Simulation summary

DFT (r2SCAN) run on tetragonal InAlP₂ (No. 115), substitutional Sb on the P site finished: net atomic charge of Sb from Bader analysis, defect charge state +1 = -1.04 e, net atomic charge of Sb from Bader analysis, defect charge state 0 = -1.23 e
r2SCAN+rVV10 run on rock-salt PbSe (No. 225), substitutional Sb on the Pb site finished: net atomic charge of Sb from Bader analysis, defect charge state +1 = 1.02 e